Simulation summary

formula; symmetry; theory; conduction-band effective mass [m0]
monoclinic CaSnN2O8; C2/m, #12; PBEsol; 0.63
trigonal KTlS; P3m1, #156; SCAN+rVV10; 0.29
In3Al4SbAs6; Cm; HSEsol; 0.09
tetragonal CsHSe; I4mm, #107; r2SCAN+rVV10; 0.41